| formula | space group | functional | result |
|---|---|---|---|
| ZrMnAu4 | P4/mmm | DFT (r2SCAN) | orbital-resolved DOS at EF for Zr 4d (eV⁻¹ per Zr atom) 1.08; orbital-resolved DOS at EF for Mn 3d (eV⁻¹ per Mn atom) 0.16; orbital-resolved DOS at EF for Au 5d (eV⁻¹ per Au atom) 0.065 |
| NaCrHf2F11 | P-1 | hybrid DFT (HSE06) | magnitude of the largest Cr magnetic moment within atomic spheres 3.15 μB |
| Sr10Bi3Sb3 | P-62m | r2SCAN+rVV10 | volume scaling exponent of the magnetic moment -0.15; modulus of hydrostatic compression 30.7 GPa |
| Ru5Ir3 | Cmmm | DFT (r2SCAN) | E_f -0.01 eV/atom |
| Hf3RhPd2Al3 | P-62m | DFT (r2SCAN) | real part of the dielectric function at 633 nm -1.1; dielectric loss factor ε″ at 633 nm wavelength 17 |
| BiSb7 | Pm | r2SCAN+rVV10 | occupation n_5p per Sb atom 3.2; mean energy of the filled antimony 5p states measured from the Fermi level -3.39 eV |
| inverse Heusler Fe2CuAl | - | DFT (r2SCAN) | orbital-resolved DOS at EF for Fe 3d (eV⁻¹ per Fe atom) 0.56; orbital-resolved DOS at EF for Cu 3d (eV⁻¹ per Cu atom) 0.17; orbital-resolved DOS at EF for Al 3p (eV⁻¹ per Al atom) 0.29 |
| Ba3AlO5 | I4/mcm | DFT (r2SCAN) | electric field gradient Vzz at Al -1.22 ×10²¹ V/m²; quadrupole asymmetry parameter for aluminum 0.00; magnitude of CQ(Al) 4.33 MHz; highest-frequency Al NQR line 1.30 MHz |